First-principles data

[PBE+U] thallium indium vanadium oxide (Tl2In2V2O7) in P-3m1, #164: net magnetization = 0.00 μB/atom
[HSE06@PBE] Zn2GeO4 in I-42d, #122: theoretical minimum direct band gap = 3.847 eV; vs measured: Zn2GeO4 (R-3): band gap = 4.68 eV
[PBE] InBP2 in R3m, -3.6% biaxial strain in the (0001) plane: lattice parameter along the a axis = 3.549 Å, cell length c = 19.29 Å, density = 4.441 g/cm^3, mean NN distance = 2.118 Å, minimum distance from P to its nearest neighbors = 1.944 Å, d_max from P to its first coordination shell = 2.136 Å
[PBEsol] Al4NPSb2 in R3m, #160: density = 3.799 g/cm^3, mean NN distance = 2.307 Å, lattice parameter along the a axis = 3.897 Å, cell length c = 39.53 Å, average distance from the Al site to its first coordination shell = 2.398 Å
[PBE] intermetallic Pb3Sn in P-4m2, #115: electronic density of states near the Fermi level (within about 0.2 eV) = 0.274 states/eV per atom
[r2SCAN] YLuSi2O7 in C2, #5, at 1.5 gigapascals: theoretical minimum direct band gap = 5.425 eV
[LDA] baddeleyite-type TiO2 in P21/c, #14: ΔE relative to P42/nmc = -92.05 meV atom⁻¹
[r2SCAN] HfSiO4 in Cmmm, #65: theoretical electronic band gap = 2.41 eV; vs measured: HfSiO4 (amorphous): band gap = 6.0 eV
[HSE06] ordered W0.5Mo0.5S2, freestanding sheet, in the unit cell of WMoSe4: ionization energy = 6.06 eV
[PET-OMat-S (machine-learned potential)] CuInSTe in I212121: bulk modulus B = 52 GPa
[rev-vdW-DF2] molybdenum rhenium selenide (MoReSe4) in P-6m2, #187, at 1.5 gigapascals: lattice parameter along the a axis = 3.273 Å, cell length c = 12.67 Å, density = 8.450 g/cm^3, mean NN distance = 2.533 Å
[PBE] ordered Cs0.5Li1.5S in P-3m1, #164: direction-averaged hole mass mh (harmonic mean) = 2.716 mₑ
[LDA] ordered WS0.75Te1.25 in P3m1, #156: ΔHf = -0.38 eV atom⁻¹
[r2SCAN+D4] ordered AlSe0.5S0.5, freestanding sheet, in-plane strain: +1.5%, biaxial (remark: doubtful): electron effective mass m* = 0.52 mₑ
[PBEsol] ordered Ge0.5Si0.5O2 in P63, #173, under uniaxial strain of +1.5% in the [0001] direction: lattice parameter along the a axis = 5.047 Å, cell length c = 9.040 Å, density = 2.743 g/cm^3, mean NN distance = 1.643 Å, minimum distance from Ge to its nearest neighbors = 1.734 Å, d_max from Ge to its first coordination shell = 1.742 Å
[PBE] Na2CuNbO4 in P-6m2, at 6 GPa: lattice parameter along the a axis = 3.452 Å, cell length c = 9.783 Å, density = 4.382 g/cm^3, mean NN distance = 2.008 Å, minimum distance from O to its nearest neighbors = 1.878 Å, d_max from O to its first coordination shell = 1.993 Å